Calculated properties

Q: What does r2SCAN give for ZrTi2C2 in R-3m?
A: The total magnetic moment per atom is 0.00 μB/atom.

Task: estimate the r2SCAN result for Cs₂Mg₈SbAs₅ in P4/mmm.
Answer: total magnetic moment per atom 0.00 μB/atom